Calculated properties

r²SCAN+rVV10 run on monoclinic P21/c HfO2, coherent with the (001) plane of the polar phase at 0% biaxial strain, in its own most stable orientation finished: mean Bader charge of Hf = 2.72 e, mean Bader charge of O = -1.36 e